Computed values

hydroxylated m-HfO2(-111) with terminal and bridging OH coverages of 2.3 and 2.3 nm⁻², C atom (bonded to 2 H, C and Si) of intact adsorbed Si(nPr)Cl3, adsorbate coverage of 0.76 per nm² by r2SCAN+rVV10 (remark: at best metastable, as a reacted form is lower) => length of the C–H bond 1.09 Å, carbon–carbon bond length 1.54 Å, length of the C–Si bond 1.86 Å, Δz above the uppermost heavy atom of the adsorbate-free surface 3.2 Å
methyl-functionalized amorphous SiO2 (model of SiOCH) with 2.8 Si-CH3/nm² and 1.4 OH/nm², reaction O-H* + MoOCl4 → O-MoOCl3* + HCl, 1.45 nm² supercell, gas pressure 10 Pa by transition-state theory on HSE06-D3(BJ)//r2SCAN+rVV10 (remark: r2SCAN+rVV10 missed its lab check on sticking probabilities; one patch of a glass that a learned potential made; the slab may have a lower form) => log10 of the net rate per site in s⁻¹ at 150 °C, ignoring competing reactions 1.7, log10 of the net rate per site in s⁻¹ at 250 °C, ignoring competing reactions 1.2, log10 of the net rate per site in s⁻¹ at 350 °C, ignoring competing reactions 0.8, log10 of the net rate per site in s⁻¹ at 450 °C, ignoring competing reactions 0.6